Calculated properties

Crystal, Case, Functional, Remark, ¹⁷O A_iso [MHz], ¹⁷O anisotropic HFCC A_aniso (A∥ = A_iso + 2A_aniso) [MHz]
sapphire (Al₂O₃), "Al vacancy defect complexed with a Ga dopant on an Al site (Vac_Al–Ga_Al), charge -1, spin 1, about C1 symmetry, nucleus: O with 3 Al at 1.87 to 1.99 Å, with the most spin", r2SCAN on HSE06 geometries, in a test radical the isotropic part was over 25% off the all-electron value, -46.1, -55.1